TaFeB (P-62m) was studied in DFT-r2SCAN, where its largest atom-resolved magnetic moment equals 1.64 Bohr magnetons, its net magnetization equals 0.12 T, its modulus of the electron spin polarization P(EF) equals 28 % and its E(lowest non-FM order) − E(FM) equals -107 meV per magnetic atom.

Ti3Ru3As2P (P-62m) was studied in r2SCAN+rVV10, where its formation energy equals -0.92 eV/atom.

Within r2SCAN with the coupling to phonons, LiMgB4 (P6/mmm) (spin-orbit: if heavy) is found to have a r2SCAN electronic specific heat coefficient γ, including any spin-orbit correction of 5.22 mJ/(mol K²).

Within Boltzmann equation in PET-OMat, on a structure that the potential relaxed and DFT didn't, with V's mass set to 24.3, MgVO2 (P4/mmm) (temperature: 300, mass of: V, mass: 24.3) is found to have a relative coherence contribution to the lattice thermal conductivity at room temperature (BTE, machine-learned potential, mass of one element modified) of 1.05 %, a 4ph share of the total scattering rate of heat-carrying phonons at room temperature (phonon BTE with an ML potential, mass substitution on one element) of 17.6 %, a phonon MFP at 50% κL accumulation at room temperature from the MLIP-based BTE with the atomic mass of one element modified of 28.3 nm, a phonon BTE thermal conductivity in the a direction at room temperature from an ML potential with a modified mass for one atomic species of 31.91 W/m-K, a κL along b at room temperature (BTE, MLIP, one element's mass modified) of 31.91 W/m-K and a c-axis lattice thermal conductivity κl at room temperature from Boltzmann transport with a machine-learning force field (MLFF) and a modified mass for one atomic species of 26.20 W/m-K.

Within r2SCAN+U, Au4WO5 (I-4) is found to have a magnetic moment of 0.00 μ_B/atom.

Within DFT-r2SCAN, the (011) surface of Li3AuCdAlAs3 (C2221) is found to have a VBM depth below vacuum of 4.53 eV.

LuCuTe2 (P3m1) (temperature: 300) was studied in Boltzmann equation in PET-MAD, on a structure that the potential relaxed and DFT didn't, where its κC/(κP + κC) at room temperature (phonon BTE, ML potential) equals 2.16 %, its relative contribution of four-phonon processes to the scattering of heat-carrying modes at room temperature, from the Boltzmann transport equation with a machine-learned potential equals 11.3 %, its MFP below which phonons contribute 50% of κ_lat at room temperature (ML potential, BTE) equals 61.2 nm, its lattice thermal conductivity κa at room temperature (Boltzmann transport, ML potential) equals 3.67 W/m-K, its κL along b at room temperature (BTE, MLIP) equals 3.67 W/m-K and its lattice thermal conductivity along the c axis at room temperature (BTE, MLIP) equals 2.66 W/m-K.

TaIr2B2 (Cc) was studied in the RPA on the rivals' mixture (on r2SCAN's orbitals), where its energy relative to the competing phase assemblage in the random-phase approximation equals 51 meV atom⁻¹.

Within Boltzmann equation in r2SCAN+rVV10, TlBiTe2 (R3m) (temperature: 300) is found to have an average lattice thermal conductivity at room temperature from the Boltzmann transport equation with r2SCAN of 0.74 W/m-K, a smallest principal value of the lattice thermal conductivity tensor at room temperature from the Boltzmann transport equation with r²SCAN of 0.65 W/m-K, a max-to-min anisotropy ratio of the phonon thermal conductivity at room temperature from r²SCAN BTE calculations of 1.21, an average phonon broadening relative to mode frequency at room temperature from the BTE with the r2SCAN functional of 4.05 % and a fraction of the phonon thermal conductivity carried by interband tunneling at room temperature (r2SCAN BTE) of 11.76 %.

Na2SnGeI3Br3 (R3) was studied in DFT-r2SCAN, where its ε∞ equals 5.08.

YCuO3 (Pnma) was studied in r2SCAN+U, where its calculated smallest valence-to-conduction band separation at the same k-point equals 1.22 eV and its calculated band gap including spin-orbit coupling equals 1.06 eV.

Within r2SCAN+rVV10, Pb2P3O10 (Cm) is found to have a formation energy of -2.08 eV/atom.

Pr2Zn4AsSe3S2 (R3m) was studied in DFT-PBEsol, where its cell volume per atom equals 23.1 Å^3/atom.

As measured, La3Ni (Pnma) has a formation enthalpy of -52.1 kJ/mol, or -0.135 eV/atom. La3Ni (Pnma) was studied in DFT-PBEsol, where its formation energy equals -0.16 eV/atom.

MoO3 (Pc) (temperature: 900, bands: hse06, carriers: electrons, doping: 19) was studied in AMSET without the carriers' screening of phonons (r2SCAN's bands fitted to HSE06's, with spin-orbit coupling), where its AMSET electron drift mobility at T = 900 K equals 2 cm2/V·s, its second-best-axis μn at 900 K computed with AMSET equals 2 cm2/V·s, its relative contribution of polar optical phonons to electron scattering in the pure crystal at 900 K equals 65 %, its Fröhlich scattering rate for electrons in the pristine material at 900 K equals 524.4 per ps, its AMSET carrier mobility at an n-type doping level of 10¹⁹ cm⁻³ and T = 900 K equals 2 cm2/V·s and its electrical conductivity at an electron concentration of 10¹⁹ cm⁻³ and 900 K (AMSET) equals 2 S/cm.

Within r2SCAN+rVV10 with the gap of HSE06, with independent particles, LiAsSe2 (Cc) is found to have a maximum principal index of refraction at λ = 1550 nm of 3.85.

Ac4Cd3In5 (P3m1) (spin-orbit: if heavy) was studied in the bands' velocities (r2SCAN, with PBEsol's spin-orbit correction), where its ωp (r2SCAN + SOC correction, if any) equals 2.64 eV.

Ba2AlTaO6 (Fm-3m) (temperature: 300, mass of: Ba, mass: 87.6) was studied in Boltzmann equation in r2SCAN, with Ba's mass set to 87.6, where its average lattice thermal conductivity at room temperature (BTE, r2SCAN) with the atomic mass of one element changed equals 7.90 W/m-K, its phonon thermal conductivity κph in the highest-κ direction at room temperature, from the Boltzmann equation with r2SCAN and a modified mass for one element equals 7.90 W/m-K, its lowest directional κL at room temperature (r2SCAN, phonon BTE, mass of one element altered) equals 7.90 W/m-K, its κL,max/κL,min at room temperature (r²SCAN, BTE, mass of one element modified) equals 1.00, its isotopically pure average lattice thermal conductivity at room temperature (r2SCAN, BTE, one element's mass changed) equals 7.92 W/m-K and its mean relative phonon linewidth at room temperature (BTE, r2SCAN, one element's mass changed) equals 1.84 %.

Within DFT-r2SCAN, La9Sc7O24 (P-1) is found to have an incompressibility of 158 GPa.

Within DFT-r2SCAN, the (120) GaSe surface (Pnnm) is found to have a γ_surf of 0.43 J/m².

Within DFT-r2SCAN, PaO2Br (Cmcm) is found to have a r2SCAN-calculated ε_inf of 4.33.

C14 Laves phase TbRe2 was studied in DFT-r2SCAN, where its shear modulus μ equals 46 GPa and its Young's modulus of elasticity equals 129 GPa.

Within DFT-r2SCAN, Mg2TiB6 (Pbam) is found to have a D_calc of 3.08 g/cm³, a ΔE vs. competing phases of 199 meV atom⁻¹, a cohesive energy (E_coh) of 5.32 eV/atom and a N(EF) of 0.25 per eV per atom.

Within an optimally tuned hybrid (PBE-based), CaTi2O5 (Cmcm) is found to have a min. direct gap minus Eg (optimally tuned hybrid DFT) of 0.08 eV, a tuned short-range exact-exchange admixture of 22.5 % and a ⟨r²⟩ − ⟨r⟩² of the Wannier function used for tuning of 1.13 Å².

Ti3C2N (Immm) was studied in DFT-r2SCAN, where its formation energy equals -1.34 eV/atom.

the (110) half-Heusler HfPtGe surface (F-43m) was studied in DFT-r2SCAN, where its γ_surf equals 2.16 J/m².

Within DFT-r2SCAN, BaZrSe3 (P63) is found to have a formation energy of -1.91 eV/atom.

Within DFT-HSE06, In3Ga4Sb3Te6 (F222) is found to have a magnetic moment of 0.00 μ_B/atom.

Co3B (Cmcm) was studied in DFT-PBEsol, where its electron-phonon resistivity at room temperature along the direction of highest conductivity equals 11.98 μΩ·cm, its mean current spin polarization ⟨P⟩ (e-ph scattering only) equals 70 %, its absolute value of the average spin polarisation of the phonon-limited current equals 70 % and its maximum spin polarization of the phonon-limited current over all directions equals 85 %.

Within DFT-r2SCAN, CdZnSb3As (P41) is found to have a D_calc of 5.48 g/cm³, a ΔE vs. competing phases of 32 meV atom⁻¹ and a cohesive energy (E_coh) of 2.26 eV/atom.

Within DFT-r2SCAN, the (010) GdFeO3 surface (Pnma) is found to have a VBM depth below vacuum of 5.44 eV.

Li2HgGeTe4 (I-42m) was studied in DFT-r2SCAN, where its formation energy equals -0.52 eV/atom.